Cd3S4Se4Zn5 in P3m1, neutral Zn self-interstitial, supercell size: 48 atoms, reference: pure elements / PET-OMat-S (machine-learned potential) / formation enthalpy: 1.65 eV